DFT (r2SCAN) predicts that a free-standing 3.02 nm thick (111) film of ScAl (Pm-3m) (31 atomic layers, both faces Al-terminated, 300 K, current along [10-1], by projection on atomic spheres) has a share of the ballistic conductance (layer 7 from the top, Al) of 0.4 %, a share of the ballistic conductance (layer 8 from the top, Sc) of 6.0 %, a share of the ballistic conductance (layer 9 from the top, Al) of 0.4 %, a share of the ballistic conductance (layer 10 from the top, Sc) of 7.0 %, a share of the ballistic conductance (layer 11 from the top, Al) of 0.6 % and a share of the ballistic conductance (layer 12 from the top, Sc) of 7.0 %.
PBEsol (partly with r2SCAN force constants) + T-matrix and Boltzmann transport gives a Pb atom occupying a C lattice site in 3C-silicon carbide (No. 216) (q = +3, 2S = 3, no scattering by free electrons or holes) (remark: the same calculation in r2SCAN missed its lab check on dopants that give free carriers; the defect's scattering is probably a little low; leaves out scattering by the defect's spin or reorientation; from a small supercell, whose images affect the defect strongly) a threshold defect concentration (lowering the lattice thermal conductivity at 300 K by 10%) of 2.5e+18 cm⁻³ and a threshold defect concentration (lowering the lattice thermal conductivity at 300 K by 50%) of 3.3e+19 cm⁻³.